First-principles data

Ti3LiSe6 [P-3m1, #164], biaxial ε∥ = +2.4%, (0001) plane; LDA; density of states within about 0.2 eV of the Fermi energy: 0.492 states/eV per atom